Compound	Symmetry	Theory	Atomic volume [Å³ per atom]
Cu2SeBr	I-42d	HSE06	22.4
orthorhombic BaGa4O7	Pnma	r2SCAN	14.1